{"compound": "delta-tungsten mononitride", "method": "GGA-PBEsol", "near-Fermi-level density of states (DOS, window half-width ≈ 0.2 eV) [states/eV per atom]": 0.492, "mean Fermi velocity ⟨v_F⟩ [10⁵ m/s]": 7.331, "Voigt–Reuss–Hill shear modulus [GPa]": 180.8, "Young's modulus (Voigt–Reuss–Hill average) [GPa]": 472.5, "elastic tensor component C11 [GPa]": 687.1, "elastic tensor component C12 [GPa]": 209.9, "experiment": "WN (phase not stated): Young's modulus = 390 GPa (single crystal)"}